Computed values

Q: What does DFT-PBEsol give for randomly distributed substitutional Si on Hf sites in HfSi₂ (space group Cmcm, No. 63) (c = 5.9/100 per lattice site, or 18% relative to Hf sites only) (remark: many defects may have changed form on relaxing)?
A: The shortest Hf–Hf distance is 3.39 Å, the smallest separation between any hafnium atom and its nearest silicon neighbour is 2.59 Å and the shortest Si–Si distance is 2.28 Å.

Q: What does DFT-PBEsol give for amorphous-phase HfN (amorphized by a melt-quench cycle) (remark: a learned potential made the glass)?
A: The shortest Hf–Hf distance is 2.70 Å, the min. Hf-to-N NN distance is 1.96 Å and the shortest N–N distance is 2.49 Å.